First-principles data

unsupported (100) nanosheet comprising 8 cationic layers of t-Hf₀.₅Zr₀.₅O₂ (P42/nmc), top and bottom each with 3 extra O as peroxide per 37 Å² cell, alternating atomic layers of Hf and Zr, (hkl) in the 3.6 × 3.6 × 5.2 Å setting | r2SCAN+rVV10 (remark: not checked against measurements; it may have no barrier to the lower form; only metastable) | layer-averaged cation Bader charge (cation layer 1, numbered from the side with the higher vacuum level): 2.62 e | layer-averaged cation Bader charge (cation layer 2, numbered from the side with the higher vacuum level): 2.68 e | layer-averaged cation Bader charge (cation layer 3, numbered from the side with the higher vacuum level): 2.68 e | layer-averaged cation Bader charge (cation layer 4, numbered from the side with the higher vacuum level): 2.68 e | layer-averaged cation Bader charge (cation layer 5, numbered from the side with the higher vacuum level): 2.69 e | layer-averaged cation Bader charge (cation layer 6, numbered from the side with the higher vacuum level): 2.69 e